Cs2KIrH6 in Fm-3m | LDA | directional harmonic mean hole mass ⟨1/mh*⟩⁻¹ 7.135 m₀ | Hill shear modulus 13.95 GPa | isotropic Young's modulus in the Voigt–Reuss–Hill (VRH) scheme 36.06 GPa | elastic tensor component C11 44.03 GPa | elastic tensor component C12 21.40 GPa
CaAlAsO in P63mc | LDA | directional harmonic mean hole mass ⟨1/mh*⟩⁻¹ 0.319 m₀
Rb2Pt in Fm-3m | LDA | directional harmonic mean hole mass ⟨1/mh*⟩⁻¹ 4.118 m₀ | Hill shear modulus 6.14 GPa | isotropic Young's modulus in the Voigt–Reuss–Hill (VRH) scheme 16.84 GPa | elastic tensor component C11 36.31 GPa | elastic tensor component C12 14.61 GPa
CsZnSb in P-6m2 | TASK (remark: doubtful) | directional harmonic mean hole mass ⟨1/mh*⟩⁻¹ 0.149 m₀
NaAuCdSiS2Se2 in P1 | r²SCAN | directional harmonic mean hole mass ⟨1/mh*⟩⁻¹ 1.609 m₀
Li2ReCl6 in R-3 | rVV10 (remark: doubtful) | directional harmonic mean hole mass ⟨1/mh*⟩⁻¹ 2.375 m₀
BeCdGe2P4 in I-4 | GLLB-SC | directional harmonic mean hole mass ⟨1/mh*⟩⁻¹ 0.258 m₀
Mg3PbSe4 in I-42m | LDA | directional harmonic mean hole mass ⟨1/mh*⟩⁻¹ 0.936 m₀
K2NiBr5 in I4mm | HSE06 (remark: doubtful) | directional harmonic mean hole mass ⟨1/mh*⟩⁻¹ 0.677 m₀
Al2WO6 in P-31m | TASK | directional harmonic mean hole mass ⟨1/mh*⟩⁻¹ 0.834 m₀
SrAu2O2 in I41/amd | LDA+U | directional harmonic mean hole mass ⟨1/mh*⟩⁻¹ 0.215 m₀
K2ZrWO6 in Fm-3m | LAK (remark: doubtful) | directional harmonic mean hole mass ⟨1/mh*⟩⁻¹ 1.613 m₀